Computed values

the Zn-Cu-Ir-Sn compound ZnCuIr<sub>4</sub>Sn<sub>4</sub> in C2/m was studied in SevenNet-l3i5 (machine-learned potential), where its G<sub>VRH</sub> equals 30.06 GPa, its E<sub>Hill</sub> equals 83.95 GPa, its highest phonon frequency at q = 0 for the cell used in the calculation equals 194.0 cm-1, its energy relative to the composition-weighted average of ZnIr<sub>2</sub>Sn<sub>2</sub> and CuIr<sub>2</sub>Sn<sub>2</sub> in their P-3m1 forms equals 1.024 meV per atom, its isotropic Poisson ratio (VRH) equals 0.396 and its polycrystalline longitudinal sound velocity equals 3.775 km/s.

ordered Sr<sub>0.5</sub>Ca<sub>0.5</sub>Cd in Fm-3m was studied in PET-MAD-S 1.6 (machine-learned potential), where its G<sub>VRH</sub> equals 17.84 GPa, its E<sub>Hill</sub> equals 44.97 GPa, its elastic stiffness c11 equals 45.66 GPa, its elastic stiffness c12 equals 24.12 GPa, its elastic stiffness c44 equals 25.02 GPa and its isotropic Poisson ratio (VRH) equals 0.261.